{"compound": "hydroxylated monoclinic HfO2(-111), with 2.3 terminal OH and 2.3 bridging OH per nm²", "system": "reaction (O)2Hf(C5H5)(NMe2)* + H2O → (O)2Hf(C5H5)(OH)* + HNMe2 (co-reactant's ligand exchange; following O-H* + HfCp(NMe2)3 → O-Hf(C5H5)(NMe2)2* + HNMe2 and then O-H* + O-Hf(C5H5)(NMe2)2* → (O)2Hf(C5H5)(NMe2)* + HNMe2; the grafted Hf is bonded to three O of the surface), 1.31 nm² cell", "method": "r2SCAN+rVV10", "ZPE correction to the activation barrier, relative to the adsorbed state [eV]": -0.05, "ΔZPE of the transition state relative to the separated reactants [eV]": 0.07, "change in zero-point energy on adsorption, before reaction [eV]": 0.12, "change in the reaction energy on including ZPE, for separated reactants going to separated products [eV]": 0.05}